First-principles data

When the scandium palladium copper germanide ScPdCuGe2 (I-4m2) (under biaxial strain of -2.4% in the (001) plane) is calculated with SevenNet-l3i5 (machine-learned potential), the frequency of the lowest Γ-point optical mode (negative values denote imaginary frequencies) is 75.93 cm⁻¹.
When chalcopyrite AgAlS2 (+2% axial strain in the [001] direction) is calculated with r²SCAN, the strain energy E_s is 0.919 meV/atom and the uniaxial stress (tension positive) is 0.714 GPa.